Calculations on the reaction I2* → 2 I* on Ru/Si-terminated CsCl-type RuSi(110) with harmonic transition-state theory on r2SCAN+rVV10//rev-vdW-DF2 (remark: the same calculation in rev-vdW-DF2 missed its lab check on barriers; no saddle, as the path falls straight to the products; a reactant or product has no intact minimum) yield a log10 k_b (s⁻¹ per site, unit coverages) at 300 °C of -7.1.

Calculations on the reaction Si2H6* → 2 SiH3* on Mo(321) precovered with 6.3 Br per nm² (1.11 nm² cell) with harmonic transition-state theory on r2SCAN+rVV10//rev-vdW-DF2 (remark: the same calculation in rev-vdW-DF2 missed its lab check on clean surfaces' barriers; the layer rearranges into a higher form than its reference, and a lower one may exist; the barrier may be far too high, as the path may not begin at the reactant's lowest pose; only an estimate, as no saddle converged) yield a log10 k_b (s⁻¹ per site, unit coverages) at 300 °C of -15.4.

Calculations on the reaction Rh(EtCp)(cod)* → Rh(cyclo[C(CHCH3)CHCHCHCH])(cod)* + H* on Rh(211) (cod: 1,5-cyclooctadiene) with harmonic transition-state theory on optB88-vdW//rev-vdW-DF2 (remark: the same calculation in rev-vdW-DF2 missed its lab check on barriers; a bond is so stretched that an adsorbate may be little more than its pieces; an adsorbate's ring lies on the surface, and has nearly left its metal) yield a log10 k_b (s⁻¹ per site, unit coverages) at 300 °C of -2.3.

With harmonic transition-state theory on RPBE//rev-vdW-DF2, we obtain for SiH2I2* → SiHI2* + H* on Ni/Si-terminated NiSi(111) with 8.6 preadsorbed CO per nm² (slab area 1.16 × 10⁻¹⁴ cm² per cell) (remark: the surface itself rearranges; the layer rearranges into a higher form than its reference, and a lower one may exist; the barrier may be too low, as DFT didn't follow the whole path) a log10 k_b (s⁻¹ per site, unit coverages) at 300 °C of -2.8 and a common logarithm of the reaction probability per surface collision from the gas phase at 300 °C, layer blocking not included of -32.9.